Computed values

compound, space group, system, functional, mean linear thermal expansion coefficient from 300 to 1600 K by molecular dynamics with a DFT-corrected potential [×10⁻⁶ K⁻¹]
Pa3AsN4, R-3m, temperature: 1600, "PET-MAD corrected by r2SCAN, by classical dynamics", 9.4
ZrPbO4, No. 13, temperature: 1600, "PET-MAD corrected by r2SCAN, by classical dynamics", 5.2